Computed values

orthorhombic Rb5Au3O2 (space group Pbam, #55), (100) face, 7.3 Å film by PBEsol => conduction band minimum below the vacuum level 1.89 eV
tetragonal CaLa2ThN4 (space group I4/mmm, #139), (100) face, 5.1 Å film by HSEsol => conduction band minimum below the vacuum level 1.30 eV
WMo2S6 (space group Cm), sheet, 4 layers by rVV10 (remark: doubtful) => conduction band minimum below the vacuum level 4.67 eV
orthorhombic BaAg2GeS4 (space group I222, #23), (001) face, 15.9 Å film by LDA => conduction band minimum below the vacuum level 4.36 eV
hexagonal Ta3TeI7 (space group P63mc, #186), two-dimensional (2D) nanosheet, 1 layer by HISS+SOC (remark: doubtful) => conduction band minimum below the vacuum level 4.25 eV
hexagonal LuTeH (space group P-6m2, #187), (11-20) face, 3.9 Å film by r²SCAN => conduction band minimum below the vacuum level 4.83 eV
CBiO3, sheet by HSE06 => conduction band minimum below the vacuum level 2.60 eV
monoclinic InGa2P2Sb (space group Cm, #8), (010) face, 8.2 Å film by PBEsol+D3 => conduction band minimum below the vacuum level 4.02 eV
rhombohedral Cd2Hg3S2Te3 (space group R3m, #160), (11-20) face, 4.4 Å film by HSE06 => conduction band minimum below the vacuum level 3.49 eV
ScSeCl, neutral point defect v(Sc) in a sheet, 36-atom cell by r²SCAN (remark: doubtful) => conduction band minimum below the vacuum level 6.48 eV
K2AuCoO4 (space group Amm2), (010) surface, 4.4 Å film by HSE06 => conduction band minimum below the vacuum level 0.76 eV
hexagonal AmCl3 (americium(III) chloride) (space group P63/m, #176), (0001) face, 4.1 Å film by HSE06 (remark: doubtful) => conduction band minimum below the vacuum level 5.32 eV